- ZrNbCN (Pmm2): PBE average DOS within approximately ±0.2 eV of the Fermi level 0.778 states/eV per atom, Fermi-surface average of v<sub>F</sub> 2.966 10⁵ m/s